DFT results

orthorhombic RhW3B3 [Cmcm], neutral vacant B site (next to 2 B), relative to the pure elements, supercell of 42 atoms
functional: PET-OMAD-S (machine-learned potential)
defect formation enthalpy ΔH_f: 1.64 eV

monoclinic Au2Ba8P [C2/m], (100)-oriented surface, 6.6 Å thick film
functional: r²SCAN
remark: doubtful: it includes the strain energy of another functional's geometry
γ_surf: 0.35 J/m^2

vesignieite BaH2Cu3V2O10 [C2/m]
functional: HSE
remark: not the ground state; doubtful
computed largest energy gap near the Fermi level: 3.074 eV

WAl2 [Fmmm]
functional: r2SCAN+SOC
mean atomic volume: 15.2 A^3/atom